an adlayer of atomic C on Si/Ti-terminated C54-TiSi2(131) (axes a < b < c), 1.11 nm² cell
functional: optB88-vdW//rev-vdW-DF2
remark: not checked against measurements; the surface itself rearranges; lies above a mixture of thinner and denser layers in rev-vdW-DF2
ΔE_f per adsorbate at 3.6 nm^-2 vs. CH4(g) and H2(g), mean: 1.83 eV

SiCl adsorbate layer on the mixed Ni–Si termination of NiSi(010) (axis convention b < a < c), supercell area of 1.16 nm²
functional: optB88-vdW//rev-vdW-DF2
remark: not checked against measurements; the surface itself rearranges
ΔE_f per adsorbate at θ = 10.4 nm⁻² (ref. SiH4(g), HCl(g), H2(g)): -1.25 eV

an adlayer of CH3CH(CH2)CH3 on Al/Ir-terminated IrAl(110), 1.02 nm² cell
functional: r²SCAN+rVV10//rev-vdW-DF2
remark: not checked against measurements
ΔE_f per adsorbate at 1.0 nm^-2 vs. CH4(g) and H2(g), mean: 2.30 eV
ΔE_f per adsorbate at 2.0 nm^-2 vs. CH4(g) and H2(g), mean: 2.19 eV
ΔE_f per adsorbate at 2.9 nm^-2 vs. CH4(g) and H2(g), mean: 2.21 eV
ΔE_f per adsorbate at 3.9 nm^-2 vs. CH4(g) and H2(g), mean: 2.19 eV
ΔE_f per adsorbate at 4.9 nm^-2 vs. CH4(g) and H2(g), mean: 2.46 eV
ΔE_f per adsorbate at 5.9 nm^-2 vs. CH4(g) and H2(g), mean: 2.94 eV

an adlayer of CH on Al/Sc-terminated Al3Sc(111), 1.16 nm² cell
functional: r²SCAN+rVV10//rev-vdW-DF2
remark: not checked against measurements; may be too high, as it was run without spin
ΔE_f per adsorbate at 0.9 nm^-2 vs. CH4(g) and H2(g), mean: 1.43 eV
ΔE_f per adsorbate at 3.4 nm^-2 vs. CH4(g) and H2(g), mean: 1.19 eV